Computed values

## clean Si0.5Ge0.5(100)-p(2×2) with buckled dimers, surface Si atom (bonded to Si and 2 Ge, and to As of the adsorbate; 0.4 Å below the adsorbate-free surface's top heavy atom) beside reacted AsH3 (split into AsH2 (on Si) and H (on Si)), adsorption density 0.82 nm⁻²
HSE06 ΔSCF on r²SCAN+rVV10 geometries results
remark: its lab check passed, but had no case like this; one random arrangement of the alloy; other products may be lower
Si 2p3/2 binding energy (referenced to the vacuum level of the adsorbate-free surface, calibrated to one measured line): 104.11 eV
Si 2p3/2 core-level shift with respect to the substrate line: -0.11 eV

## Ir(111) with a quarter monolayer of O adsorbed at fcc hollows in a (2×2) pattern, Si atom (bonded to 2 H and 2 N) of intact adsorbed SiH2(NMe2)2, adsorption density 0.98 nm⁻²
r²SCAN ΔSCF on r²SCAN+rVV10 geometries results
remark: its lab check passed, but had no case like this; at best metastable, as a reacted form is lower
Si 2p3/2 core-level binding energy (CLBE, Fermi-level reference, aligned to one measured peak): 100.91 eV

## TiN(111), with a full layer of NH in the places of the next N, Si atom (in SiH2; bonded to 2 H, and to 2 N of the surface) of reacted SiH2I2 (split into SiH2 (on N) and 2 × I (with no bond to the surface)), coverage 1.08 per nm²
PBEsol ΔSCF on r²SCAN+rVV10 geometries results
remark: its lab check passed, but had no case like this; an idealized termination; other products may be lower
Si 2p3/2 core-level binding energy (CLBE, Fermi-level reference, aligned to one measured peak): 100.79 eV

## Cl-terminated Si(100)-(2×1) (one Cl per dimer atom), surface Si atom (bonded to 3 Si, and to C of the adsorbate; 1.9 Å below the adsorbate-free surface's top heavy atom) beside reacted C2H2 (turned into C2H2Cl (with Cl from the slab, on Si)), adsorption density 0.85 nm⁻²
r²SCAN ΔSCF on r²SCAN+rVV10 geometries results
remark: other products may be lower
Si 2p3/2 binding energy (referenced to the vacuum level of the adsorbate-free surface, calibrated to one measured line): 105.12 eV
Si 2p3/2 core-level shift with respect to the substrate line: 0.20 eV
initial-state component of the Si 2p3/2 binding energy shift with respect to the substrate line: -0.03 eV
Si 2p3/2 core-level shift from the substrate line (final-state part only): 0.23 eV

## pristine CoSi2(111) terminated by a complete Si–Co–Si triple layer, surface Si atom (bonded to 4 Co and 3 Si, and to Mo of the adsorbate; 1.5 Å below the adsorbate-free surface's top heavy atom) beside reacted MoOCl4 (split into Cl2MoO (on Co and Si), Cl (on Si) and Cl (on Co and Si)), adsorption density 0.91 nm⁻²
r²SCAN ΔSCF on r²SCAN+rVV10 geometries results
remark: its lab check passed, but had no case like this; other products may be lower
Si 2p3/2 core-level binding energy (CLBE, Fermi-level reference, aligned to one measured peak): 99.50 eV
Si 2p3/2 core-level shift with respect to the substrate line: 0.11 eV
initial-state component of the Si 2p3/2 binding energy shift with respect to the substrate line: 0.10 eV
Si 2p3/2 core-level shift from the substrate line (final-state part only): 0.01 eV

## adsorbate-free β-Si3N4(0001), surface Si atom (bonded to H and 3 N; 0.2 Å below the adsorbate-free surface's top heavy atom; Si-N 1.64 to 1.79 Å; one of 2 alike) beside reacted trisilylamine (split into H6NSi3 (on N and Si) and 3 × H (on Si)), adsorption density 0.67 nm⁻²
PBEsol ΔSCF on r²SCAN+rVV10 geometries results
remark: its lab check passed, but had no case like this; the surface is metastable, as it has a lower form; other products may be lower
Si 2p3/2 binding energy (referenced to the vacuum level of the adsorbate-free surface, calibrated to one measured line): 105.81 eV
Si 2p3/2 core-level shift with respect to the substrate line: -0.91 eV

## adsorbate-free Pd(111), Si atom (in Cl3Si; bonded to 3 Cl, and to 3 Pd of the surface) of reacted SiHCl3 (split into Cl3Si (on Pd) and H (on Pd)), adsorption density 0.95 nm⁻²
r²SCAN ΔSCF on r²SCAN+rVV10 geometries results
remark: its lab check passed, but had no case like this; other products may be lower
Si 2p3/2 core-level binding energy (CLBE, Fermi-level reference, aligned to one measured peak): 101.07 eV

## hydroxylated monoclinic HfO2(-111) slab carrying 2.3 terminal OH groups, 2.3 bridging OH groups and 2.3 H2O molecules per square nanometer of surface, Si atom (in Cl4Si2; bonded to Cl and Si, and to 2 O of the surface) of reacted Si2Cl6 (split into Cl4Si2 (on O) and 2 × Cl (on Hf)), adsorption density 0.76 nm⁻²
r²SCAN ΔSCF on r²SCAN+rVV10 geometries results
remark: its lab check passed, but had no case like this; other products may be lower
Si 2p3/2 binding energy (referenced to the vacuum level of the adsorbate-free surface, calibrated to one measured line): 107.18 eV